DFT results

1. monoclinic silver ruthenium fluoride (Ag3RuF6) (P2_1/c): r2SCAN Bader volume averaged over Ag sites 18.2 Å3, Bader volume averaged over Ru sites 12.0 Å3, Bader volume averaged over F sites 12.5 Å3
2. orthorhombic LaNiAuAl5 intermetallic (Imm2): r2SCAN Drude plasma frequency 4.61 eV, Fermi velocity vF (rms) 7.22 ×10⁵ m/s, ρ0 × λ 17.3 ×10⁻¹⁶ Ω m², smallest intraband plasma frequency 4.28 eV, plasma frequency along the direction where it is highest 4.94 eV, resistivity–mean free path product along the best axis 15.5 ×10⁻¹⁶ Ω m²
3. hexagonal rubidium osmium bromide (Rb3Os2Br9) (P6_3/mmc): r²SCAN+rVV10 average QTAIM charge of Rb 0.86 e, average QTAIM charge of Os 0.87 e, average QTAIM charge of Br -0.48 e
4. cubic ReAl12 intermetallic (Im-3): r2SCAN 5d-projected electron count per Re site in the occupied bands 6.5, centroid of the occupied Re 5d PDOS (EF = 0) -2.86 eV, 3p-projected electron count per Al site in the occupied bands 2.1, centroid of the occupied Al 3p PDOS (EF = 0) -4.18 eV
5. orthorhombic europium iridium germanide (EuIrGe2) (Cmcm): r2SCAN DOS at EF with SOC 0.83 per eV per atom
6. hexagonal Sr2Au3In6 intermetallic (P-62m): r2SCAN B0 59 GPa
7. rhombohedral TlMg(SO4)2 (R-3): r2SCAN DOS effective mass md* of the conduction band 4.1 m₀, Nc at 300 K 2.1e+20 cm^-3, hole effective mass 5.7 m₀, hole DOS effective mass 8.6 m₀, effective DOS Nv (T = 300 K) 6.4e+20 cm^-3, separation of the two highest valence bands in the VBM spin channel 0.30 eV
8. monoclinic palladium gold phosphide (Pd8AuP2) (C2/m): r2SCAN real permittivity ε′ at 633 nm -4.1, optical dielectric constant (imaginary part, 633 nm) 18
9. tetragonal YRh2Al9 intermetallic (I4_1/amd): r2SCAN B0 119 GPa
10. CuHgSeBr (Pmma): r²SCAN+rVV10 electron effective mass along a 0.24 m₀, effective electron mass in the c direction 0.37 m₀, me*[010] 0.59 m₀
11. hexagonal Ti4AuSiN2 (P-6m2): r2SCAN formation energy per atom -1.27 eV/atom
12. tetragonal BaAgZnGa2 intermetallic (I-4m2): r2SCAN 5p-projected electron count per Ba site in the occupied bands 6.0, centroid of the occupied Ba 5p PDOS (EF = 0) -13.45 eV, 4d-projected electron count per Ag site in the occupied bands 9.8, centroid of the occupied Ag 4d PDOS (EF = 0) -5.09 eV, 3d-projected electron count per Zn site in the occupied bands 10, centroid of the occupied Zn 3d PDOS (EF = 0) -7.30 eV